DFT results

Compound; Space group; Case; Theory; Remark; Result; experiment
IrZrP2; P4/nmm, no. 129; -; DFT (PBE); -; bulk modulus B 159 GPa; -
Sn2GeSiO8; Cmm2, no. 35; -; DFT (PBEsol); -; "shear sound speed (polycrystalline) 4.323 km s⁻¹; Debye characteristic temperature from elastic data 657.8 K"; -
Sn; P4/nmm, no. 129; -1% uniaxial strain along [001]; LAK; doubtful; calculated band gap Eg 0.0 eV; unstrained Sn (α (gray tin)): band gap 0.0 eV
wurtzite BP; -; -; DFT-LDA; -; electron effective mass m* 0.34 m_0; BP (zincblende, F-43m): electron mass 0.67 m_e (300 K)
MgBr2; R-3m, no. 166; -; PBE+D3(BJ); -; calculated band gap Eg 4.4 eV; MgBr2 (P-3m1): band gap 8.2 eV
TiRhCoAl; Pmmm, no. 47; -; DFT-LDA; -; "DOS within ~0.2 eV of EF 0.867 states/eV per atom; Fermi velocity averaged over the Fermi surface 2.553 10⁵ m/s; highest spin moment of any atom 0.000 μ_B"; -
TiNbGe2Si2; C2, no. 5; -; r2SCAN meta-GGA; -; volume per atom 15 Å³ per atom; -
CaPbSn2O6; P4/mmm, no. 123; at 15 GPa; DFT (PBEsol); -; volume change -7.405 %; -